Computed values

When AlInN2 (P4/mmm) is calculated with PBEsol+D3 (remark: doubtful: it includes the strain energy of another functional's geometry), the energy of mixing from AlN and InN in the Fm-3m structure is 268.2 meV/atom.
When cubic ordered Al0.25In0.75N (Pm-3m) is calculated with r2SCAN+D3(BJ) (remark: doubtful: the cell and its end members may not have kept one structure), the energy of mixing from AlN and InN in the Fm-3m structure is 213.6 meV/atom.
We ran r2SCAN+D3(BJ) on Al3InN4 (Pm-3m) (remark: doubtful: it includes the strain energy of another functional's geometry) and found that its energy of mixing from AlN and InN in the Fm-3m structure is 294.1 meV/atom.